When Sr₂TeI₂ (space group P3̄m1, no. 164) is calculated with r²SCAN+SOC, the valence split off energy is 0.80 eV, the valence spin splitting is 0.00 meV, the valence spin splitting coefficient α is 0.00 eV Å, the conduction spin splitting is 0.00 meV and the conduction spin splitting coefficient α is 0.00 eV Å.